Q: What does PBEsol ΔSCF on r2SCAN+rVV10 geometries give for a surface Ir atom (bonded to 9 Ir, and to I and Hf of the adsorbate; 1.2 Å below the adsorbate-free surface's top heavy atom) beside reacted HfI4 (split into HfI3 (on Ir and O) and I (on Ir)) on Ir(111) with a quarter monolayer of O adsorbed at fcc hollows in a (2×2) pattern (coverage 0.98 per nm²) (remark: its lab check passed, but had no case like this; other products may be lower)?
A: The core-level Ir 4f7/2 binding energy (from the Fermi level, calibrated to one measured line) is 60.44 eV and the core-level Ir 4f7/2 binding-energy shift (relative to the substrate's own line) is -0.37 eV.